First-principles data

r²SCAN+rVV10 predicts that a 5-atom Nb cluster on bare tetragonal W2N(001), of the β-Mo2N type (lowest form found, unreacted with the surface) (remark: this method missed its lab check; rests on an intact structure that is metastable against reacting with the surface; the slab's magnetism may be an artefact; the surface is metastable, as it has a lower form) has an average adatom–adatom binding energy per atom of the cluster, isolated-adatom reference (positive = attractive) of 0.68 eV, a ΔE per atom relative to bulk metal of 0.45 eV, a binding energy per atom relative to free atoms (positive = bound) of 6.31 eV and a ΔE of fission into supported clusters of size 3 and 2 of 1.69 eV. DFT (PBEsol) gives a 6-atom bismuth cluster on the bare (001) face of β-Mo2N (most favorable adsorption geometry found, cluster unreacted with the surface) (remark: the same calculation in r2SCAN+rVV10 missed its lab check; a larger cell may hold a lower, longer shape) an average adatom–adatom binding energy per atom of the cluster, isolated-adatom reference (positive = attractive) of -0.37 eV, a single-atom removal energy, referenced to an isolated adatom on the surface of -0.36 eV, a binding energy per atom relative to free atoms (positive = bound) of 4.11 eV, a ΔE of fission into supported clusters of size 4 and 2 of 0.74 eV and a ΔE of fission into supported clusters of size 3 and 3 of 0.49 eV. DFT (PBEsol) predicts that a supported Zn_6 cluster on bare RuO2(110) (most favorable adsorption geometry found, cluster unreacted with the surface) (remark: the same calculation in r2SCAN+rVV10 missed its lab check; the slab's magnetism may be an artefact) has an average adatom–adatom binding energy per atom of the cluster, isolated-adatom reference (positive = attractive) of 0.43 eV, a single-atom removal energy, referenced to an isolated adatom on the surface of 0.33 eV, a ΔE per atom relative to bulk metal of -0.05 eV, a binding energy per atom relative to free atoms (positive = bound) of 1.63 eV, a ΔE of fission into supported clusters of size 4 and 2 of -0.48 eV and a ΔE of fission into supported clusters of size 3 and 3 of -0.15 eV. HSE06+D3(BJ)//r²SCAN+rVV10 gives a 6-atom Re cluster on hydroxylated α-Al2O3(0001), with 15.3 bridging OH per nm² (most favorable adsorption geometry found, cluster unreacted with the surface) (remark: the same calculation in r2SCAN+rVV10 missed its lab check; rests on an intact structure that is metastable against reacting with the surface) an average adatom–adatom binding energy per atom of the cluster, isolated-adatom reference (positive = attractive) of 3.20 eV, a binding energy per atom relative to free atoms (positive = bound) of 4.02 eV and a ΔE of fission into supported clusters of size 4 and 2 of 7.04 eV. rev-vdW-DF2 predicts that Nb_3 supported on non-terminated Ge(100) with a p(2×2) buckled-dimer structure (most favorable adsorption geometry found, cluster unreacted with the surface) (remark: the same calculation in r2SCAN+rVV10 missed its lab check; may include a change of the surface itself; an atom lies within the surface; the flat form isn't level) has an average adatom–adatom binding energy per atom of the cluster, isolated-adatom reference (positive = attractive) of 0.27 eV and a ΔE per atom relative to bulk metal of 0.95 eV. DFT (PBEsol) gives Bi_n (n = 5) on O-precovered Mo(110) (½ ML O in threefold hollows, 2×1 periodicity) (most favorable adsorption geometry found, cluster unreacted with the surface) (remark: the same calculation in r2SCAN+rVV10 missed its lab check; a larger cell may hold a lower, longer shape; rests on an intact structure that is metastable against reacting with the surface; the flat form isn't level) an average adatom–adatom binding energy per atom of the cluster, isolated-adatom reference (positive = attractive) of -0.16 eV, a single-atom removal energy, referenced to an isolated adatom on the surface of -0.02 eV, a binding energy per atom relative to free atoms (positive = bound) of 3.11 eV and a ΔE of fission into supported clusters of size 3 and 2 of -0.68 eV. rev-vdW-DF2 predicts that Mn_2/m-HfO2(-111) with 2.3 terminal OH/nm² and 2.3 bridging OH/nm² (most favorable adsorption geometry found, cluster unreacted with the surface) (remark: the same calculation in r2SCAN+rVV10 missed its lab check; may include a change of the surface itself; a cluster changed between flat and heaped in this method; its magnetic state differs between methods) has an average adatom–adatom binding energy per atom of the cluster, isolated-adatom reference (positive = attractive) of 0.55 eV, a single-atom removal energy, referenced to an isolated adatom on the surface of 1.11 eV and a binding energy per atom relative to free atoms (positive = bound) of 1.64 eV. RPBE gives a 3-atom Pd cluster on bare ZrN(100) (lowest form found, unreacted with the surface) (remark: the same calculation in r2SCAN+rVV10 missed its lab check; the flat form isn't level) an average adatom–adatom binding energy per atom of the cluster, isolated-adatom reference (positive = attractive) of 0.31 eV, a single-atom removal energy, referenced to an isolated adatom on the surface of 0.49 eV and a binding energy per atom relative to free atoms (positive = bound) of 2.68 eV. DFT (PBEsol) predicts that Zn_6 cluster on monolayer MoSe2 (most favorable adsorption geometry found, cluster unreacted with the surface) (remark: the same calculation in r2SCAN+rVV10 missed its lab check; a larger cell may hold a lower, longer shape) has an average adatom–adatom binding energy per atom of the cluster, isolated-adatom reference (positive = attractive) of 0.42 eV, a single-atom removal energy, referenced to an isolated adatom on the surface of 0.74 eV, a ΔE per atom relative to bulk metal of 0.99 eV, a binding energy per atom relative to free atoms (positive = bound) of 0.60 eV, a ΔE of fission into supported clusters of size 4 and 2 of 0.96 eV and a ΔE of fission into supported clusters of size 3 and 3 of 0.82 eV. DFT (PBEsol) gives Mn5 cluster on Ti(0001) (most favorable adsorption geometry found, cluster unreacted with the surface) (remark: the same calculation in r2SCAN+rVV10 missed its lab check; includes a change of the slab's own moment; a larger cell may hold a lower, longer shape; the program warned about an electronic state; the slab's magnetism may be an artefact) an average adatom–adatom binding energy per atom of the cluster, isolated-adatom reference (positive = attractive) of 0.32 eV. DFT (PBEsol) gives a supported Pd_4 cluster on bare TaC(100) (most favorable adsorption geometry found, cluster unreacted with the surface) (remark: the same calculation in r2SCAN+rVV10 missed its lab check) an average adatom–adatom binding energy per atom of the cluster, isolated-adatom reference (positive = attractive) of 0.51 eV, a single-atom removal energy, referenced to an isolated adatom on the surface of 0.86 eV, a ΔE per atom relative to bulk metal of 0.22 eV, a binding energy per atom relative to free atoms (positive = bound) of 4.23 eV and a ΔE of fission into supported clusters of size 2 and 2 of 0.81 eV. RPBE predicts that a 3-atom Ti cluster on bare NiAl(110) (lowest form found, unreacted with the surface) (remark: the same calculation in r2SCAN+rVV10 missed its lab check) has an average adatom–adatom binding energy per atom of the cluster, isolated-adatom reference (positive = attractive) of 0.38 eV, a single-atom removal energy, referenced to an isolated adatom on the surface of 0.88 eV, a ΔE per atom relative to bulk metal of 0.84 eV and a binding energy per atom relative to free atoms (positive = bound) of 3.97 eV. DFT (PBEsol) gives a 3-atom Mg cluster on monolayer MoTe2 (lowest form found, unreacted with the surface) (remark: the same calculation in r2SCAN+rVV10 missed its lab check) an average adatom–adatom binding energy per atom of the cluster, isolated-adatom reference (positive = attractive) of 0.37 eV, a single-atom removal energy, referenced to an isolated adatom on the surface of 0.73 eV, a ΔE per atom relative to bulk metal of 0.96 eV and a binding energy per atom relative to free atoms (positive = bound) of 0.76 eV. RPBE predicts that a supported Pd_4 cluster on bare TiC(100) (most favorable adsorption geometry found, cluster unreacted with the surface) (remark: the same calculation in r2SCAN+rVV10 missed its lab check) has an average adatom–adatom binding energy per atom of the cluster, isolated-adatom reference (positive = attractive) of 0.28 eV, a single-atom removal energy, referenced to an isolated adatom on the surface of 0.44 eV, a binding energy per atom relative to free atoms (positive = bound) of 2.83 eV and a ΔE of fission into supported clusters of size 2 and 2 of 0.48 eV. r²SCAN+rVV10 predicts that a 5-atom Au cluster on CH3-terminated Si(111), with one CH3 per top-layer Si atom (most favorable adsorption geometry found, cluster unreacted with the surface) (remark: this method missed its lab check; may include a change of the surface itself; an atom lies within the surface; includes the cost of raising sunken adatoms to the surface; the intact adatom is only metastable; a larger cell may hold a lower, longer shape; rests on an intact structure that is metastable against reacting with the surface) has an average adatom–adatom binding energy per atom of the cluster, isolated-adatom reference (positive = attractive) of 1.43 eV and a single-atom removal energy, referenced to an isolated adatom on the surface of 1.78 eV. DFT (PBEsol) predicts that a supported Bi_4 cluster on bare GaAs(110) (most favorable adsorption geometry found, cluster unreacted with the surface) (remark: the same calculation in r2SCAN+rVV10 missed its lab check) has an average adatom–adatom binding energy per atom of the cluster, isolated-adatom reference (positive = attractive) of 0.77 eV, a single-atom removal energy, referenced to an isolated adatom on the surface of 1.69 eV, a binding energy per atom relative to free atoms (positive = bound) of 2.90 eV and a ΔE of fission into supported clusters of size 2 and 2 of 1.77 eV. r²SCAN+rVV10 gives a 5-atom In cluster on the clean TiSi2 (C54) (001) surface (most favorable adsorption geometry found, cluster unreacted with the surface) (remark: this method missed its lab check; rests on an intact structure that is metastable against reacting with the surface; the thin slab distorts; the surface is metastable, as it has a lower form) an average adatom–adatom binding energy per atom of the cluster, isolated-adatom reference (positive = attractive) of 0.27 eV, a single-atom removal energy, referenced to an isolated adatom on the surface of 0.36 eV and a ΔE of fission into supported clusters of size 3 and 2 of 0.26 eV. r²SCAN+rVV10 gives Zn_n (n = 5) on O-precovered W(110) (½ ML O in threefold hollows, 2×1 periodicity) (most favorable adsorption geometry found, cluster unreacted with the surface) (remark: this method missed its lab check; a larger cell may hold a lower, longer shape; the flat form isn't level) an average adatom–adatom binding energy per atom of the cluster, isolated-adatom reference (positive = attractive) of 0.24 eV, a single-atom removal energy, referenced to an isolated adatom on the surface of 0.48 eV, a ΔE per atom relative to bulk metal of 0.32 eV, a binding energy per atom relative to free atoms (positive = bound) of 1.37 eV and a ΔE of fission into supported clusters of size 3 and 2 of 0.03 eV. DFT (PBEsol) predicts that a 4-atom Ru cluster on TiN(111) capped by 1 ML NH occupying the N sites of the following layer (most favorable adsorption geometry found, cluster unreacted with the surface) (remark: the same calculation in r2SCAN+rVV10 missed its lab check; the intact adatom is only metastable; rests on an intact structure that is metastable against reacting with the surface; an idealized termination) has an average adatom–adatom binding energy per atom of the cluster, isolated-adatom reference (positive = attractive) of 0.29 eV. RPBE gives niobium cluster (n = 2) on a bare theta-phase TaN(0001) substrate with an tantalum-terminated surface (most favorable adsorption geometry found, cluster unreacted with the surface) (remark: the same calculation in r2SCAN+rVV10 missed its lab check) an average adatom–adatom binding energy per atom of the cluster, isolated-adatom reference (positive = attractive) of 0.43 eV, a single-atom removal energy, referenced to an isolated adatom on the surface of 0.86 eV, a ΔE per atom relative to bulk metal of 0.35 eV and a binding energy per atom relative to free atoms (positive = bound) of 6.03 eV. r²SCAN+rVV10 predicts that the Ti_n cluster (n = 2) on silylated α-cristobalite SiO2(101) (OSiMe3 coverage 2.4 nm⁻², OH coverage 2.4 nm⁻²) (most favorable adsorption geometry found, cluster unreacted with the surface) (remark: this method missed its lab check; may include a change of the surface itself; an atom lies within the surface; rests on an intact structure that is metastable against reacting with the surface; the flat form may be barely stable, or a saddle) has an average adatom–adatom binding energy per atom of the cluster, isolated-adatom reference (positive = attractive) of 1.20 eV, a single-atom removal energy, referenced to an isolated adatom on the surface of 2.41 eV, a ΔE per atom relative to bulk metal of 2.89 eV and a binding energy per atom relative to free atoms (positive = bound) of 1.99 eV. DFT (PBEsol) gives a cluster of 4 Co atoms on the bare monoclinic ZrO2(-111) surface (most favorable adsorption geometry found, cluster unreacted with the surface) (remark: the same calculation in r2SCAN+rVV10 missed its lab check; rests on an intact structure that is metastable against reacting with the surface) an average adatom–adatom binding energy per atom of the cluster, isolated-adatom reference (positive = attractive) of 1.64 eV and a single-atom removal energy, referenced to an isolated adatom on the surface of 2.17 eV. DFT (PBEsol) predicts that Bi2 cluster on Ir(111) (most favorable adsorption geometry found, cluster unreacted with the surface) (remark: the same calculation in r2SCAN+rVV10 missed its lab check) has an average adatom–adatom binding energy per atom of the cluster, isolated-adatom reference (positive = attractive) of -0.04 eV, a single-atom removal energy, referenced to an isolated adatom on the surface of -0.08 eV and a binding energy per atom relative to free atoms (positive = bound) of 4.57 eV. HSE06+D3(BJ)//r²SCAN+rVV10 predicts that a 6-atom iron cluster on the bare (0001) face of β-Si3N4 (most favorable adsorption geometry found, cluster unreacted with the surface) (remark: the same calculation in r2SCAN+rVV10 missed its lab check; the program warned about an electronic state; its magnetic state differs between methods; the surface is metastable, as it has a lower form; the flat form isn't level) has an average adatom–adatom binding energy per atom of the cluster, isolated-adatom reference (positive = attractive) of -0.46 eV, a binding energy per atom relative to free atoms (positive = bound) of 3.90 eV and a ΔE of fission into supported clusters of size 4 and 2 of -1.00 eV. r²SCAN+rVV10 predicts that a 6-atom Zn cluster on monolayer 1T-HfS2 (lowest form found, unreacted with the surface) (remark: this method missed its lab check; a larger cell may hold a lower, longer shape) has an average adatom–adatom binding energy per atom of the cluster, isolated-adatom reference (positive = attractive) of 0.65 eV, a single-atom removal energy, referenced to an isolated adatom on the surface of 0.86 eV, a ΔE per atom relative to bulk metal of 0.86 eV, a binding energy per atom relative to free atoms (positive = bound) of 0.83 eV, a ΔE of fission into supported clusters of size 4 and 2 of 1.09 eV and a ΔE of fission into supported clusters of size 3 and 3 of 0.62 eV. DFT (PBEsol) predicts that a 4-atom Co cluster on bare α-MoO3(010) (lowest form found, unreacted with the surface) (remark: the same calculation in r2SCAN+rVV10 missed its lab check; an atom lies within the surface; may include a change of the surface itself; includes the cost of raising sunken adatoms to the surface; the flat form isn't level) has an average adatom–adatom binding energy per atom of the cluster, isolated-adatom reference (positive = attractive) of -0.47 eV and a single-atom removal energy, referenced to an isolated adatom on the surface of -0.39 eV. r²SCAN+rVV10 gives Ni6 cluster on Pt(111) (most favorable adsorption geometry found, cluster unreacted with the surface) (remark: this method missed its lab check; the program warned about an electronic state) an average adatom–adatom binding energy per atom of the cluster, isolated-adatom reference (positive = attractive) of 0.27 eV, a single-atom removal energy, referenced to an isolated adatom on the surface of 0.53 eV, a ΔE per atom relative to bulk metal of 0.40 eV, a binding energy per atom relative to free atoms (positive = bound) of 4.45 eV, a ΔE of fission into supported clusters of size 4 and 2 of 1.12 eV and a ΔE of fission into supported clusters of size 3 and 3 of 0.65 eV. r²SCAN+rVV10 predicts that a cluster of 2 Pd atoms on the clean rutile TiO2(110) surface (most favorable adsorption geometry found, cluster unreacted with the surface) (remark: this method missed its lab check; depends on the slab's thickness) has an average adatom–adatom binding energy per atom of the cluster, isolated-adatom reference (positive = attractive) of 0.37 eV, a single-atom removal energy, referenced to an isolated adatom on the surface of 0.73 eV and a binding energy per atom relative to free atoms (positive = bound) of 2.37 eV. RPBE gives a 5-atom Mg cluster on Ru(0001) (lowest form found, unreacted with the surface) (remark: the same calculation in r2SCAN+rVV10 missed its lab check) an average adatom–adatom binding energy per atom of the cluster, isolated-adatom reference (positive = attractive) of -0.07 eV, a single-atom removal energy, referenced to an isolated adatom on the surface of -0.06 eV, a ΔE per atom relative to bulk metal of -0.58 eV, a binding energy per atom relative to free atoms (positive = bound) of 1.91 eV and a ΔE of fission into supported clusters of size 3 and 2 of -0.11 eV. DFT (PBEsol) predicts that a cluster of 4 Sb atoms on pristine, unpassivated wurtzite ZnO(10-10) (most favorable adsorption geometry found, cluster unreacted with the surface) (remark: the same calculation in r2SCAN+rVV10 missed its lab check; the flat form isn't level) has an average adatom–adatom binding energy per atom of the cluster, isolated-adatom reference (positive = attractive) of 1.12 eV, a single-atom removal energy, referenced to an isolated adatom on the surface of 1.55 eV, a binding energy per atom relative to free atoms (positive = bound) of 2.96 eV and a ΔE of fission into supported clusters of size 2 and 2 of 0.70 eV. rev-vdW-DF2 predicts that tungsten cluster (n = 3) on a graphene support (most favorable adsorption geometry found, cluster unreacted with the surface) (remark: the same calculation in r2SCAN+rVV10 missed its lab check) has an average adatom–adatom binding energy per atom of the cluster, isolated-adatom reference (positive = attractive) of 3.41 eV, a single-atom removal energy, referenced to an isolated adatom on the surface of 5.22 eV, a ΔE per atom relative to bulk metal of 4.62 eV and a binding energy per atom relative to free atoms (positive = bound) of 4.11 eV. HSE06+D3(BJ)//r²SCAN+rVV10 gives a 6-atom Au cluster on monolayer 1T-SnS2 (lowest form found, unreacted with the surface) (remark: the same calculation in r2SCAN+rVV10 missed its lab check; rests on an intact structure that is metastable against reacting with the surface) an average adatom–adatom binding energy per atom of the cluster, isolated-adatom reference (positive = attractive) of 0.99 eV.